Computed values

Crystal & Space group & Case & Functional & Remark & Result \\
\hline
As3 Cu1 Ge2 & Cm, no. 8 & - & LDA & - & density of states within about 0.4 eV of the Fermi energy 0.143 states/eV per atom \\
C3 Mo1 Nb1 Ta1 & P$\bar{3}$m1, no. 164 & - & r2SCAN+rVV10 & - & density of states within about 0.4 eV of the Fermi energy 0.407 states/eV per atom \\
ordered Mo$_{0.5}$W$_{0.5}$Pt$_4$ & P4/m, no. 83 & - & optB86b-vdW & - & density of states within about 0.4 eV of the Fermi energy 0.883 states/eV per atom; formation energy referenced to the I4/m phases of MoPt$_4$ and WPt$_4$ -0.091 meV per atom \\
Be2TeO & P-4m2 & - & PBEsol & - & density of states within about 0.4 eV of the Fermi energy 0.146 states/eV per atom \\
Ag2 Ba1 Y1 & P4/mmm, no. 123 & - & SCAN+rVV10 & - & density of states within about 0.4 eV of the Fermi energy 0.749 states/eV per atom \\
Al2 Hg2 Sr1 & Fmmm, no. 69 & - & AM05 & - & density of states within about 0.4 eV of the Fermi energy 0.376 states/eV per atom \\
Au1 Pt4 & C2/m, no. 12 & - & optB88-vdW & - & density of states within about 0.4 eV of the Fermi energy 1.243 states/eV per atom \\
Co1 Pt3 Si8 & Pm$\bar{3}$m, no. 221 & - & r2SCAN & - & density of states within about 0.4 eV of the Fermi energy 0.164 states/eV per atom; ω$_{max}$(Γ) of the simulation cell 433.2 1/cm; formation energy referenced to the Fm$\bar{3}$m phases of CoSi$_2$ and PtSi$_2$ -15.79 meV per atom \\
Al2 C1 Mn2 Y1 & P4/mmm, no. 123 & - & HSE06 & doubtful: the cell isn't fully relaxed & density of states within about 0.4 eV of the Fermi energy 0.272 states/eV per atom; degree of spin polarisation around E$_F$ 11.81 %; max. atomic spin moment m$_s$ 2.934 μB \\
Al2 Y3 Zn1 & P4/mmm, no. 123 & - & HSE06 & - & density of states within about 0.4 eV of the Fermi energy 0.395 states/eV per atom \\
Ru1 Sn1 & Pm$\bar{3}$m, no. 221 & - & SCAN & doubtful & density of states within about 0.4 eV of the Fermi energy 0.358 states/eV per atom \\
Cu2 Pt1 Rh1 Te8 & C2/m, no. 12 & - & vdW-DF2 & - & density of states within about 0.4 eV of the Fermi energy 0.488 states/eV per atom \\
In7N3As3Sb & Imm2 & - & HSE06 & - & density of states within about 0.4 eV of the Fermi energy 0.090 states/eV per atom \\
Al1 Ca1 Cu1 Sr1 & Cm, no. 8 & - & PBEsol & - & density of states within about 0.4 eV of the Fermi energy 0.846 states/eV per atom \\
Co1 Pd1 Pt2 & P$\bar{1}$, no. 2 & - & HSE06 & - & density of states within about 0.4 eV of the Fermi energy 0.417 states/eV per atom; degree of spin polarisation around E$_F$ -16.20 %; max. atomic spin moment m$_s$ 2.479 μB \\
Ag3 In3 Se5 Te1 & Cm, no. 8 & - & r2SCAN & - & density of states within about 0.4 eV of the Fermi energy 0.285 states/eV per atom; ω$_{max}$(Γ) of the simulation cell 171.7 1/cm; formation energy referenced to the R$\bar{3}$m phases of AgInSe$_2$ and AgInTe$_2$ 7.479 meV per atom \\
Cr1 Ni5 & Cmmm, no. 65 & - & N12 & - & density of states within about 0.4 eV of the Fermi energy 1.500 states/eV per atom; degree of spin polarisation around E$_F$ 21.90 %; max. atomic spin moment m$_s$ 1.336 μB \\
Al1 Co6 P4 & P$\bar{6}$m2, no. 187 & - & LDA & - & density of states within about 0.4 eV of the Fermi energy 0.571 states/eV per atom \\
lanthanum aluminum germanide (LaAlGe) & I4$_1$md, no. 109 & - & BEEF-vdW & - & density of states within about 0.4 eV of the Fermi energy 0.372 states/eV per atom \\
Cu10 In1 Sn1 & C2/m, no. 12 & - & PBEsol & - & density of states within about 0.4 eV of the Fermi energy 0.286 states/eV per atom \\
Cu2 Pb1 Te3 & Cm, no. 8 & - & HSE06 & - & density of states within about 0.4 eV of the Fermi energy 0.191 states/eV per atom; ω$_{max}$(Γ) of the simulation cell 163.2 1/cm \\
Co1 Pd2 Ru1 Si2 & P$\bar{4}$m2, no. 115 & - & HSE12s & - & density of states within about 0.4 eV of the Fermi energy 0.175 states/eV per atom; degree of spin polarisation around E$_F$ -45.40 %; max. atomic spin moment m$_s$ 2.110 μB \\
LaCo2BGe & I4mm & - & r2SCAN & - & density of states within about 0.4 eV of the Fermi energy 0.558 states/eV per atom \\
Co1 Pt1 Ru1 V1 & P$\bar{1}$, no. 2 & - & HSE06 & - & density of states within about 0.4 eV of the Fermi energy 0.387 states/eV per atom \\
Al1 As1 In4 N2 Sb2 & Cm, no. 8 & - & GAM & - & density of states within about 0.4 eV of the Fermi energy 0.145 states/eV per atom \\
As2 Lu6 P1 Sb3 & C2/m, no. 12 & in the La$_6$As$_2$PSb$_3$ lattice & OFR2 & - & density of states within about 0.4 eV of the Fermi energy 0.121 states/eV per atom \\
Nb2 Re1 S8 Zr1 & P3m1, no. 156 & (0001)-plane biaxial strain: +0.8% & v2-sregTM & - & density of states within about 0.4 eV of the Fermi energy 0.603 states/eV per atom; degree of spin polarisation around E$_F$ 0.73 %; max. atomic spin moment m$_s$ 0.274 μB \\
Ba3CaAg4Sn4 & C2 & - & r2SCAN & - & density of states within about 0.4 eV of the Fermi energy 0.305 states/eV per atom; ω$_{max}$(Γ) of the simulation cell 154.4 1/cm; formation energy referenced to the Imm2 phases of BaAgSn and CaAgSn 12.05 meV per atom \\
Nb2 S1 & P4/nmm, no. 129 & - & HSE06+D3(BJ) & - & density of states within about 0.4 eV of the Fermi energy 0.411 states/eV per atom \\
9R-BaRuO3 & R-3m & -1.2% uniaxial strain along [11-20] & PBEsol & doubtful: the average over energy may be far from the value at the Fermi level itself, and can even change the other way & density of states within about 0.4 eV of the Fermi energy 0.586 states/eV per atom \\
ordered ZrMo$_{0.5}$W$_{0.5}$Ge$_2$Si$_2$ & C222, no. 21 & - & LDA & - & density of states within about 0.4 eV of the Fermi energy 0.263 states/eV per atom \\
ordered MoIn$_{0.5}$Ga$_{0.5}$O$_3$ & Pm, no. 6 & - & SCAN & - & density of states within about 0.4 eV of the Fermi energy 0.290 states/eV per atom; max. atomic spin moment m$_s$ 1.841 μB \\